DFT results

At the DFT (r2SCAN) level, the Ti_i defect in cubic GaAs (in its lowest form at each charge) shows an Ω_rel for q = +1 with E_F at the valence-band maximum of 13.6 Å³, a relaxation volume (charge state +1, electron reservoir at the CBM) of 31.3 Å³, a slope of defect formation energy vs. (001) biaxial tensile strain, charge state +1, Fermi level at VBM of -70 meV/% and a formation energy change per unit tensile strain under [110] uniaxial stress, q = +1, E_F at the valence band maximum of -35 meV/%.
According to harmonic transition-state theory on optB88-vdW//rev-vdW-DF2, CH3CH(CH3)O ligand loss from Al(CH3CH(CH3)O)(CH3)2* to give Al(CH3)2* and CH3CH(CH3)O* on aluminum-terminated γ-TiAl(110) (remark: the same calculation in rev-vdW-DF2 missed its lab check on barriers) has a lg(k_fwd/s⁻¹) at 200 °C of 4.9, a lg(k_fwd/s⁻¹) at 300 °C of 6.4, a lg(k_fwd/s⁻¹) at 400 °C of 7.5, a log10 of the reverse rate coefficient in s⁻¹ per surface site at 300 °C, for unit coverages of the reacting species of 9.1 and a log10 of the reaction probability per gas-surface collision at 300 °C of 0.0.
At the rev-vdW-DF2 level, Si-terminated HfSi(210) (unit cell with b < c < a) with an adsorbed layer of CH3 (1.07 nm² cell) shows a work function Φ at 5.6 nm⁻² of 4.12 eV, an average Bader charge per adsorbate at a coverage of 5.6 nm⁻² of -0.61 e, a work function Φ at 7.5 nm⁻² of 3.50 eV, an average Bader charge per adsorbate at a coverage of 7.5 nm⁻² of -0.62 e, a work function Φ at 9.4 nm⁻² of 4.40 eV and an average Bader charge per adsorbate at a coverage of 9.4 nm⁻² of -0.56 e.
According to rev-vdW-DF2, CH3C(C)CH(a) → CH3CC(a) + CH(a) at the Si-terminated Mo3Si(110) surface (remark: not checked against measurements) has a reaction energy with each species adsorbed separately of 1.04 eV.
At the DFT (r2SCAN) level, the N_Al defect in w-AlN (in its lowest form at each charge) (remark: not checked against measurements) shows a V_rel (q = 0) of -5.3 Å³, a formation energy sensitivity to equibiaxial tensile strain in the (001) plane for the defect with charge 0, ∂E_form/∂ε of 51 meV/%, a rate of change of the formation energy with uniaxial-stress tensile strain along [100], q = 0, lowest value over orientations of -28 meV/% and a rate of change of the formation energy with uniaxial-stress tensile strain along [100], q = 0, highest value over orientations of 110 meV/%.
According to ωB97M-V//ωB97X-D3(BJ), gaseous ScCl(OEt) (name: chloro(ethoxo)scandium) (remark: not checked against measurements) has an adiabatic ionization energy of 6.28 eV.
At the DFT (PBEsol) level, the Si adatom on Si-terminated fluorite NiSi2(111) (ideal cut, lowest-energy termination) (remark: not checked against measurements; which defect holds an off-stoichiometry is unsure; this ideal face wouldn't be stable in equilibrium) shows an effective energy of formation at 300 °C with respect to the bulk stoichiometric crystal of -0.17 eV.
At the r2SCAN+rVV10//rev-vdW-DF2 level, the reaction Al(N(CH3)2)Cl* → AlCl* + N(CH3)2* on Al-terminated θ-CuAl2(001) (remark: the same calculation in rev-vdW-DF2 missed its lab check; the surface itself rearranges) shows a forward activation barrier from the adsorbed reactant of 1.26 eV.